Computed values

Crystal & System & Functional & Transverse strain in the plane [%] \\
\hline
HfZrTi2Se8 & sheet, +0.5% uniaxial strain in its plane, at right angles to a shortest lattice vector & DFT-HSE06 & -0.098 \\